When AlIn2P3 (P6_322) is calculated with WC (remark: doubtful: it includes the strain energy of another functional's geometry), the E_mix (ref. AlP and InP, both P63/mmc) is 68.60 meV atom⁻¹.